Simulation summary

Task: estimate the PBEsol result for CuRh [No. 187] (+1% biaxial strain in the (0001) plane).
Answer: out-of-plane strain normal to (0001) -0.752 %

Task: estimate the PBEsol result for Co3Mn2S2 [No. 166] (-3% biaxial strain in the (0001) plane).
Answer: out-of-plane strain normal to (0001) 2.372 %

Task: estimate the PBE+D3(BJ) result for Al4Te2SeS [P3m1] (-1.5% biaxial strain in the (0001) plane).
Answer: out-of-plane strain normal to (0001) 0.819 %

Q: What does PBE+D3(BJ) give for Hf2SSe5Zr [No. 156] (-1.6% biaxial strain in the (0001) plane)?
A: The out-of-plane strain normal to (0001) is 0.599 %.